DFT results

## Fe7Ti5O18 in P1
r2SCAN+U+rVV10 results
bulk modulus B: 193 GPa

## Al4SnO7 in Pmn21
DFT (r2SCAN) results
bulk modulus B: 53 GPa

## SrYCu10 in Pmmm
DFT (r2SCAN) results
bulk modulus B: 105 GPa

## Ni4TiGeO8 in Immm
r2SCAN+U results
bulk modulus B: 152 GPa

## ZnSnSbAs in Cc
r2SCAN+rVV10 results
bulk modulus B: 57 GPa

## quadruple perovskite BiCu3Mn4O12
DFT (r2SCAN) results
bulk modulus B: 226 GPa

## Y4ZnGa3 in Imm2
DFT (r2SCAN) results
bulk modulus B: 70 GPa

## KBa2Nb3O9 in P-3m1
DFT (r2SCAN) results
bulk modulus B: 189 GPa